Simulation summary

glassy LaAlO3, reaction La-O + HCl → La-Cl + H-O of one molecule with one La-O bond, attack at La in 7-fold O coordination, breaking a typical 2.7 Å bond to O, which has 2 Al and 2 La nearest neighbors and bond angles of 77°, 92° and 134° with that bond by r2SCAN on r2SCAN+rVV10 geometries (remark: the same calculation in r2SCAN+rVV10 missed its lab check on reaction energies; a learned potential made the glass; other bonds change too; the search is unsure in glasses with a metal; the molecule falls apart with no barrier; the attacked bond doesn't fully break; includes a lasting rearrangement of the glass) → reaction energy relative to the gas-phase molecule and the pristine glass (negative = exothermic) -0.01 eV
SiH2Cl2(ads) on Si-terminated t-WSi2(112) (Br precoverage = 6.4 nm⁻²), periodic surface cell of 1.24 square nanometres by r2SCAN+rVV10//rev-vdW-DF2 (remark: the same calculation in rev-vdW-DF2 missed its lab check on clean surfaces; the surface itself rearranges; an adsorbed state may be short-lived; the layer has a lower arrangement that the search missed) → adsorbate binding energy (negative = attractive) -0.40 eV, ΔE_ads relative to the clean surface (positive = weaker adsorption) -0.01 eV
cubic GaP, O_P-N_P, charge +1, Cs symmetry, local vibrational mode: the 4th highest of 6, shared by the defect's N and O by r²SCAN (remark: may lie within the host's longitudinal optical band) → KE(defect O)/KE(mode) 0.65, KE(defect N)/KE(mode) 0.20, angle between ⟨111⟩ and the displacement of the defect O atom 22 °
nitrogen substituting for oxygen in amorphous indium gallium zinc oxide (In:Ga:Zn = 1:1:2), O site, original bond lengths Zn–O 1.98 Å, In–O 2.11 Å, Zn–O 2.13 Å, In–O 2.21 Å by DD-PBE0 (remark: a learned potential made the glass; not checked against measurements, and a related check on crystals missed; one site in one model) → energy of the oxygen vacancy filling reaction with half a molecule of N2 (defect charge +2 unfilled and -1 filled, Fermi level at the conduction band minimum, negative if favoured) -1.46 eV
hexagonal La2O3 (space group P-3m1), Sb on La's site, charge +1, spin 1/2, about C3v symmetry, nucleus: O with 4 La at 2.35 to 2.48 Å, 3.99 Å from the atom with the most spin by r2SCAN on HSE06 geometries (remark: this charge is never the stable one; in a test radical the isotropic part was over 25% off the all-electron value) → isotropic ¹⁷O HFCC -2.16 MHz, ¹⁷O anisotropic hfi parameter (A∥ − a)/2 -1.39 MHz
a-InGaZnO (In:Ga:Zn = 2:1:3), Zn atom (bonded to 4 O; 2.50 Å from the defect) at interstitial H (charge +1; as a hydroxyl; nearest metals Zn at 2.5 Å, Zn at 2.5 Å, Zn at 2.6 Å, In at 2.7 Å and In at 3.2 Å) by HSE06 on r2SCAN geometries (remark: such values missed their lab check; a learned potential made the glass; includes a lasting rearrangement of the glass) → ⁶⁷Zn quadrupolar coupling constant C_Q 25.1 MHz
amorphous In-Ga-O with In:Ga = 3:1, H atom (neighbours In at 1.78 Å (which has 5 O), In at 2.36 Å (5 O); nearest O at 2.54 and 2.67 Å) at an O vacancy with one H 3.6 Å away (charge -1; as H on metal; the missing O was bonded to 3 In and 1 Ga; the metals nearest to the vacant site are Ga at 1.3 Å, In at 1.7 Å, In at 2.6 Å, In at 2.6 Å and In at 3.7 Å) by r²SCAN (remark: such values missed their lab check, which had only other elements; a learned potential made the glass; metals trap two of the electrons, and in HSE06 such forms are almost never as stable as charge +1) → ²H C_Q 0.056 MHz, quadrupolar asymmetry 0.09
single Zn adatom at a triangular-microfacet step edge (B step) on the (111) face of Au by RPBE → step attachment energy at the ascending step edge, relative to the terrace (negative if bound to the step) -0.319 eV
orthorhombic Ni2Si (space group Pnma), Co_i migration, c > a > b by r²SCAN → Bader charge of Co in the lowest-energy configuration 0.01 e, μ(Co) in the lowest-energy state 0.91 Bohr magnetons, relaxation volume in the lowest-energy state 17.7 Å3, d_min(Co-Si) in the lowest-energy configuration 2.33 Å, d_min(Co-Ni) in the lowest-energy configuration 2.56 Å
low-cristobalite SiO2(101) (single-silanol coverage: 4.9 nm⁻²), band of the bend of OH bonded to Si (the highest in wavenumber of 4 such; one mode per cell) at the reacting site after the step O-Ru(C5H5)* + HCOOH → O-Ru(O2CH)* + CpH (earlier: RuCp2 binds at O-H and loses Cp as CpH), slab model with a cell area of 1.6 nm² by GGA-PBEsol (remark: such values missed their lab check in r2SCAN+rVV10; the product may have lower forms) → ω_harm 1057 cm^-1
cubic C (space group Fd-3m), Ag_C center, charge -2, spin 1/2, about Cs symmetry, nucleus: C with 3 C at 1.47 to 1.49 Å and 1 Ag at 1.90 Å, 3.05 Å from the atom with the most spin, mean of 2 alike by PBEsol on HSE06 geometries → isotropic HFCC for ¹³C 4.15 MHz, ¹³C anisotropic hyperfine parameter b (A∥ = a + 2b) 10.5 MHz, ∫(ρ↑ − ρ↓) dV over the atom's Voronoi cell 0.083 electrons
a single Mn adatom on Si(111), with one H on each top Si atom, including any reaction with the surface by r2SCAN+rVV10 (remark: this method missed its lab check; an atom lies within the surface; it reacts with the surface, and a lower structure may well be missing) → binding energy relative to the free atom (positive = bound) 1.64 eV
sublimation of 2 MoSF4(s) to Mo2F8S2(g), chain structure, space group Pca21, 24 formula units per primitive cell by r2SCAN-D4//rev-vdW-DF2 (remark: the same calculation in rev-vdW-DF2 missed its lab check on differences between like compounds; the volume may be wrong, to judge by measurements) → vibrationless sublimation energy Δ_subE at 0 K 93.7 kJ mol⁻¹, heat of sublimation at 298 K (approximated as static energy − 2RT) 88.8 kJ mol⁻¹
cubic BAs (space group F-43m), under equibiaxial tensile strain in the (100) plane, relaxed along the normal by r²SCAN → effective elastic constant of the slowest sound wave at a biaxial strain of 20% 18.1 GPa
cubic RhAl (space group Pm-3m), Cu diffusion via vacancies, occupying the Rh lattice site, associated with a missing Rh atom by r²SCAN (remark: this method missed its lab check; an upper bound) → diffusion activation energy at constant vacancy concentration 3.47 eV
a-InGaZnO (In:Ga:Zn = 3:2:1), O atom (neighbours Ga at 1.84 Å (which has 4 O), In at 2.04 Å (6 O), In at 2.28 Å (6 O)), defect-free, melt-quenched sample 1, broadened by 1 eV, energy scale aligned to the experimental peak of ZnO by LAK with a full core hole on r2SCAN geometries (remark: such values missed their lab check; a learned potential made the glass) → X-ray absorption onset E_onset at the O K edge (0.25 Mb criterion) 531.64 eV, center of mass of the O K-edge XAS spectrum between 528 and 548 eV 538.16 eV, oxygen K-edge absorption peak energy (1st of 2 peaks) 534.3 eV, energy position of oxygen K-edge XANES peak 2 of 2 537.9 eV
gas-phase dissociation Hf(OMe)4(NMe3) → Hf(OMe)4 + NMe3 by B2GP-PLYP-D3(BJ)//ωB97X-D3(BJ) (remark: not checked against measurements) → bond cleavage energy at 0 K 0.85 eV
the aqueous cleavage of the Si-C bond of Si(OH)2F-CH2SiH3 (a cluster model of SiC or SiCO) by H3PO4, 3 further explicit waters, etchant at 1 mol/L, associative path by r2SCAN-D4/SMD//B3LYP-D4 (remark: this method missed its lab check) → complexation free energy at 25 °C (reactant complex minus separated reactants) 18.2 kJ mol⁻¹, Gibbs free energy change at 25 °C from the separated reactants to transition state 1 (Si-O bond-forming step) 40.2 kJ mol⁻¹, free energy of the adduct intermediate relative to the isolated reactants at 25 °C 37.1 kJ mol⁻¹, G_rel of TS2 (Si–C scission + 2 H transfers, 25 °C, zero at isolated reactants) 141.8 kJ mol⁻¹, G(product complex) − G(separated reactants) at 25 °C -60.5 kJ mol⁻¹
monoclinic HfO2, Sr_Hf-Nb_Hf, charge -2, spin 1/2, about C1 symmetry, nucleus: Nb with 7 O at 1.93 to 2.32 Å, part of the defect and with the most spin by PBEsol on HSE06 geometries (remark: transition-metal guests' couplings missed their lab check; the orbital term is left out, and may be large) → axial part (A∥ − A_iso)/2 of the niobium-93 hyperfine tensor -90.2 MHz
4H-SiC, Ge_C center, polytype 4H, C h-site, defect charge +2, spin 2S = 2 by r2SCAN + T-matrix (remark: not checked against measurements; the defect's scattering is probably a little low; a charged defect's resonance can depend on the cell's size; leaves out scattering by the defect's spin or reorientation; rough, as its electronic state depends on the k-points; the force constants are rough; sensitive to a small gap between the defect's levels) → lowest resonant phonon-scattering frequency, sharp or broad, from the scattering phase shifts 4.5 THz
rock-salt MgO, V_O-B_Mg, charge +2, spin 1/2, about Cs symmetry, nucleus: O with 6 Mg at 2.07 to 2.15 Å, 3.69 Å from the atom with the most spin by r2SCAN on HSE06 geometries → ¹⁷O quadrupole coupling constant -0.57 MHz, ∫(ρ↑ − ρ↓) dV over the atom's Voronoi cell 0.020 electrons
rutile TiO2 (space group P42/mnm), Mn on Ti's site, charge -1, spin 2, about D2h symmetry, nucleus: Mn with 6 O at 1.94 to 2.09 Å, part of the defect and with the most spin by DD-PBE0 on HSE06 geometries (remark: transition-metal guests' couplings missed their lab check; the orbital term is left out, and may be large) → A_iso(⁵⁵Mn) -122 MHz, ⁵⁵Mn anisotropic hyperfine coupling b (A∥ = a + 2b) 29.3 MHz
Mo(EtBz)2/NH3 thermal ALD process for Mo on Mo(321), doses: 10 Pa for 2 s then 100 Pa for 10 s, with 5 s purges, PhEt: ethylbenzene by a mean-field microkinetic model on optB88-vdW//rev-vdW-DF2 (worse than guessing on published processes) (remark: this model missed its lab check; every site acts as a step edge in the model; the precursor already loosens a ligand as it lands; the model has no sink for the precursor's carbon, so any that stays limits growth; saturation is unsure, as dense layers rebuild the surface; no growth of Mo, with solid C favoured; that may be false, as this functional puts deposition too far uphill) → net number of Mo atoms deposited per unit area per cycle at 300 °C 0.00 atoms/nm²
amorphous Ga-Zn-O with Ga:Zn = 5:1, Ga atom (bonded to 4 O; 3.51 Å from the defect) at an O vacancy with one H 2.2 Å away (charge -1; as H on metal; the missing O was bonded to 2 Ga and 1 Zn; the metals nearest to the vacant site are Ga at 1.4 Å, Ga at 1.6 Å, Zn at 2.4 Å, Ga at 2.7 Å and Zn at 3.1 Å) by LAK on r2SCAN geometries (remark: such values missed their lab check; a learned potential made the glass; metals trap two of the electrons) → ⁷¹Ga C_Q 17.8 MHz
a-InGaZnO (In:Ga:Zn = 1:3:6), O atom (bonded to 2 Ga and 1 Zn at 1.84 to 1.99 Å), defect-free quenched configuration #8 by LAK on r2SCAN geometries (remark: such values missed their lab check; a learned potential made the glass) → nuclear quadrupole coupling constant C_Q of ¹⁷O 4.94 MHz
amorphous InGaZnO4, O atom (bonded to 1 In, 1 Ga and 2 Zn; 3.09 Å from the defect) at an O vacancy holding two H (charge 0; as one H on metal and a hydroxyl; the missing O was bonded to 3 In; nearest metals In at 2.0 Å, In at 2.2 Å, In at 2.3 Å, Zn at 3.0 Å and In at 3.2 Å) by r²SCAN (remark: not checked against measurements; a learned potential made the glass; includes a lasting rearrangement of the glass; with the core hole its sign may differ) → initial-state O 1s binding energy relative to the average for oxygen in the defect-free film 0.31 eV, ΔEB(O 1s, initial state) with respect to the same site in the defect-free cell -0.07 eV
Si2N2O on Si(001), Si atom (bonded to 1 O at 1.61 Å and 2 N at 1.65 to 1.70 Å; 2.6 Å from the defect's centre; 0.6 Å into the amorphous Si2N2O from the interface) at an O vacancy (charge +2; 2.8 Å into the amorphous Si2N2O from the interface) in a stack by HSE06 ΔSCF (remark: atoms' shifts narrowly missed their lab check; one small model of the interface; the frozen core made Si's shifts 12% too large in test molecules) → defect-induced shift in the Si 2p binding energy of the same atom 0.13 eV
monoclinic ZrO2, Nb_Zr-Ga_Zr, charge -1, spin 1/2, about C1 symmetry, nucleus: Nb with 7 O at 1.99 to 2.28 Å, part of the defect and with the most spin by PBEsol on HSE06 geometries (remark: transition-metal guests' couplings missed their lab check; the orbital term is left out, and may be large) → axial part (A∥ − A_iso)/2 of the niobium-93 hyperfine tensor 92.7 MHz
ZnTe (F-43m) with Li replacing 3.12% of the Zn atoms (5.6×10²⁰ cm⁻³), ordered doping with neutral centers, lattice parameters constrained to undoped r2SCAN+rVV10 values, excluding spin-orbit coupling by r²SCAN (remark: the same calculation in HSE06 missed its lab check) → calculated band-gap change ΔEg for jellium hole doping of the pure host to the same carrier concentration 0.010 eV, upward shift of the absorption onset energy (pristine host, same hole density, uniform neutralising background) 0.300 eV, hole optical effective mass (undoped host, same hole concentration, jellium background) 0.525 m0, unscreened plasma energy of the undoped host at the same hole concentration with a jellium background 1.21 eV
V_C near the interface in SiO2/4H-SiC model 3, with SiO2 on both polar faces, SiO2 on silicon-face (0001) 4H-SiC, site in the SiC 6.4 Å away from interface 1, with 4 nearest-neighbour Si by r²SCAN (remark: one site in one model; the same calculation in HSE06 missed its lab check) → U_eff = E(q+1) + E(q−1) − 2E(q) at q = +1 0.22 eV, U_eff = E(q+1) + E(q−1) − 2E(q) at q = 0 0.92 eV, U_eff = E(q+1) + E(q−1) − 2E(q) at q = -1 0.16 eV
Ti2CN (space group I41/amd), In migration by the vacancy mechanism, an ordered alloy, on Ti's site, paired with a vacancy of Ti by PBEsol on r2SCAN geometries (remark: the same calculation in r2SCAN missed its lab check) → diffusion activation energy at constant vacancy concentration 4.22 eV
cubic Y2O3 (space group Ia-3), Zr_Y-Hf_Y, charge +1, spin 1/2, on the Y site with 6 O at a mean 2.28 Å and the Y site with 6 O at a mean 2.28 Å, about C1 symmetry, nucleus: Hf with 6 O at 2.09 to 2.13 Å, part of the defect, 4.04 Å from the atom with the most spin by PBEsol on HSE06 geometries → ∫(ρ↑ − ρ↓) dV over the atom's Voronoi cell 0.010 electrons